When PbYCuS3 [#62] is calculated with r2SCAN+rVV10, the atomic volume is 21.4 Å3/atom. When ordered NpSb0.5As0.5 [#166] is calculated with r²SCAN, the atomic volume is 29.1 Å3/atom.